When CsRb2Ag3As2 (R-3m) is calculated with DFT (PBEsol), the formation energy is -0.34 eV/atom. We ran DFT (r2SCAN) on In substituting for Mg (site 2 of 3) in MgZnO2 (P3m1) (1 in 9) and found that its substitution energy is 4.02 eV. We ran MACE-MPA-0 (machine-learned potential) on the (0001) surface of GaAlP2 (R-3m) (12.9 Å film) and found that its surface energy is 0.80 J/m2. When Sn substituting for Ga (4-fold site) in KGa3 (F222) (1 in 18) is calculated with r2SCAN+rVV10 (remark: doubtful: it includes the strain energy of another functional's geometry), the substitution energy is 0.69 eV.